HSE06+rVV10 on r2SCAN+rVV10 geometries gives one Mo atom adsorbed on 4% biaxially tensile-strained free-standing pristine monolayer 1H-WSe2 (remark: not checked against measurements; may not be converged; a trap on the path costs more to leave; assumes that the spin changes freely) a penetration barrier through the sheet from the landing site of 0.47 eV. RPBE on r2SCAN+rVV10 geometries gives single Zn atom on free-standing monolayer 1H-WS2 with a V_WS3 vacancy complex (one W and three neighbouring S, cut from the upper face) (remark: not checked against measurements; leaving the opening costs more) an out-of-plane diffusion barrier across the sheet from the top side, from the landing site of 0.15 eV and a permeation barrier through the sheet from the lower side, relative to the adsorption site where the atom lands of 0.07 eV. RPBE on r2SCAN+rVV10 geometries predicts that one gold atom on a free-standing graphene sheet with a single carbon vacancy (remark: not checked against measurements) has a penetration barrier through the sheet from the landing site of 2.72 eV. rev-vdW-DF2 on r2SCAN+rVV10 geometries gives one Rh atom on substrate-free monolayer 1H-MoSe2 with one vacant Mo site (remark: not checked against measurements; a trap on the path costs more to leave; leaving the opening costs more) a penetration barrier through the sheet from the landing site of 0.27 eV. RPBE on r2SCAN+rVV10 geometries predicts that Ti adatom on freestanding h-BN monolayer with a one-ring, six-atom pore, 6 rim atoms each bonded to one H (remark: not checked against measurements; an electronic state is unsure; assumes that the spin changes freely) has a penetration barrier through the sheet from the landing site of 0.36 eV. r2SCAN+rVV10 predicts that one Re adatom on free-standing monolayer h-BN with a tetravacancy (one N and its three neighbours removed) with O substituted at all 6 rim sites (remark: not checked against measurements) has a penetration barrier through the sheet from the landing site of 1.39 eV. rev-vdW-DF2 on r2SCAN+rVV10 geometries gives Sn adatom on a free-standing 1H-MoS2 monolayer with a nearest-neighbour S divacancy in the top layer (remark: not checked against measurements; assumes that the spin changes freely) an out-of-plane diffusion barrier across the sheet from the top side, from the landing site of 5.10 eV and a permeation barrier through the sheet from the lower side, relative to the adsorption site where the atom lands of 3.78 eV. HSE06+rVV10 on r2SCAN+rVV10 geometries predicts that one Y adatom on free-standing graphene containing a V3 triple vacancy (remark: not checked against measurements; leaving the opening costs more) has a penetration barrier through the sheet from the landing site of 0.72 eV.